[r2SCAN+rVV10 on rescaled rev-vdW-DF2 geometries] substitutional Ge at the Al site 4.2 Å below the Al/Ru-terminated RuAl(110) surface (remark: the same calculation in rev-vdW-DF2 missed its lab check on pure metals; the slab may have a lower magnetic state): E_sub (Ge replacing Al, solid Ge and Al as references) = 0.47 eV
[r2SCAN+rVV10 on rescaled rev-vdW-DF2 geometries] Al/Sc-terminated Al3Sc(111) with one Sc atom 4.9 Å below the surface replaced by Mg (remark: the same calculation in rev-vdW-DF2 missed its lab check on pure metals): E_sub (Mg replacing Sc, solid Mg and Sc as references) = 2.26 eV
[BEEF-vdW on rescaled rev-vdW-DF2 geometries] Al in place of one Ru atom 2.3 Å below the Ru(10-11) surface (remark: the same calculation in rev-vdW-DF2 missed its lab check on pure metals): E_sub (Al replacing Ru, solid Al and Ru as references) = -0.69 eV, energy of the impurity at this site relative to the same kind of site 4.4 Å deep (negative means more stable here) = 0.04 eV
[BEEF-vdW on rescaled rev-vdW-DF2 geometries] Ir-substituted C54-TiSi2(111) (Si-terminated, one Si → Ir, site depth 4.4 Å), a < b < c setting (remark: the same calculation in rev-vdW-DF2 missed its lab check on pure metals; the clean surface is partly reconstructed): E_sub (Ir replacing Si, solid Ir and Si as references) = 0.58 eV
[rev-vdW-DF2] Al-doped Rh(110) (one substitutional Al in the topmost layer) (remark: this method missed its lab check on pure metals): E_sub (Al replacing Rh, solid Al and Rh as references) = -2.35 eV
[rev-vdW-DF2] substitutional C at the Ni site 0.5 Å below the Ni/Si-terminated NiSi(111) surface, c > a > b cell setting, C does not stay on the site when relaxed (remark: this method missed its lab check on pure metals): formation energy of substitutional C from gaseous CH4, yielding 2 H2(g) and ferromagnetic bulk Ni = 3.21 eV, energy of the impurity at this site relative to the same kind of site 4.0 Å deep (negative means more stable here) = -0.74 eV
[r2SCAN+rVV10 on rescaled rev-vdW-DF2 geometries] single Pt_Al defect 1.1 Å beneath the Al-terminated Al3Ti(110) surface (remark: the same calculation in rev-vdW-DF2 missed its lab check on pure metals): E_sub (Pt replacing Al, solid Pt and Al as references) = -0.76 eV, energy of the impurity at this site relative to the same kind of site 4.0 Å deep (negative means more stable here) = -0.72 eV
[BEEF-vdW on rescaled rev-vdW-DF2 geometries] substitutional Al on one Si site 2.5 Å below the Si-terminated (112) surface of tetragonal WSi2 (remark: the same calculation in rev-vdW-DF2 missed its lab check on pure metals): E_sub (Al replacing Si, solid Al and Si as references) = 0.19 eV, energy of the impurity at this site relative to the same kind of site 4.4 Å deep (negative means more stable here) = 0.01 eV
[RPBE on rescaled rev-vdW-DF2 geometries] B in place of one Ta atom 0.9 Å below the N-terminated ε-TaN(10-11) surface, B relaxes off the site (remark: the same calculation in rev-vdW-DF2 missed its lab check on pure metals): substitution energy of B for Ta (B referenced to gas-phase BH3 minus 3/2 H2, Ta to solid Ta) = 1.03 eV, energy of the impurity at this site relative to the same kind of site 3.3 Å deep (negative means more stable here) = -1.66 eV
[BEEF-vdW on rescaled rev-vdW-DF2 geometries] Al/Co-terminated CoAl(110) with one outermost Al atom replaced by Ta (remark: the same calculation in rev-vdW-DF2 missed its lab check on pure metals): E_sub (Ta replacing Al, solid Ta and Al as references) = 0.67 eV, energy of the impurity at this site relative to the same kind of site 4.1 Å deep (negative means more stable here) = -0.08 eV
[r2SCAN+rVV10 on rescaled rev-vdW-DF2 geometries] Si-terminated Mo3Si(110) with one Mo atom 4.1 Å below the surface replaced by In (remark: the same calculation in rev-vdW-DF2 missed its lab check on pure metals): substitution energy of In for Mo (In referenced to gas-phase InH3 minus 3/2 H2, Mo to solid Mo) = 0.82 eV
[BEEF-vdW on rescaled rev-vdW-DF2 geometries] substitutional Cu on the Ni site 3.8 Å below the Ni-terminated δ-Ni2Si(100) surface, crystal axes b, a, c in order of increasing length (remark: the same calculation in rev-vdW-DF2 missed its lab check on pure metals; the clean slab may be magnetic): E_sub (Cu from Cu(s), Ni to FM Ni(s)) = 0.85 eV